First-principles data

InNiO<sub>3</sub> (#62)
functional: r2SCAN+rVV10
volume: 10.0 Å³ per atom

FeZn2 (I41/amd), (001) surface, 5.4 Å film
functional: HSEsol
remark: doubtful
work function: 4.37 eV

BaSrBiF<sub>2</sub> (#107), neutral fluorine self-interstitial, 25-atom cell, from the pure elements
functional: BEEF-vdW
remark: doubtful: it includes the strain energy of another functional's geometry
formation energy: -4.07 eV

Y<sub>3</sub>PtPd<sub>2</sub>In<sub>3</sub> (#189), (10-10) surface, 13.1 Å film
functional: DFT-r2SCAN
work function: 3.44 eV